Calculated properties

Y adatom on a free-standing 1H-MoTe2 monolayer containing a single top-layer Te vacancy
functional: rev-vdW-DF2 on r²SCAN+rVV10 geometries
remark: the same calculation in r2SCAN+rVV10 missed its lab check; the highest hop lies on one face, not in the crossing
transition-state energy relative to the isolated atom, for passage through the sheet: -1.88 eV
transition-state energy for passing through the sheet, relative to an adatom on the pristine sheet: 0.00 eV